Simulation summary

## amorphous HfO2 with 6.7 OH per nm², full inhibitor layer of (dimethylamino)dimethyl(3,3,3-trifluoropropyl)silane (bound by SiMe2(C2H4CF3)(NMe2) + H* → SiC5H10F3* + C2H7N), 1.19 nm² cell, 1.7 molecules per nm²
r2SCAN+rVV10 results
remark: one patch of a glass that a learned potential made
vacuum-aligned highest occupied level of the slab: -5.73 eV
energy of the slab's lowest empty electronic level with the vacuum level at zero: -1.41 eV